Simulation summary

Compound	Space group	Theory	Result
GeSi₂O₆	C2, #5	PBEsol	mean electron effective mass 0.52 electron masses
BiSbTe₃	R3m, #160	PBE+D3(BJ)	energy relative to the R-3m order with 0% unlike pairs 0.609 meV/atom